We ran PBEsol+SOC on TiCo2B4 (Immm) and found that its D(E) averaged from about 0.2 eV below to about 0.2 eV above E_F is 0.452 states/eV per atom.

When trigonal HfTaS2Te2 (P3m1, No. 156) is calculated with LDA, the D(E) averaged from about 0.2 eV below to about 0.2 eV above E_F is 0.577 states/eV per atom.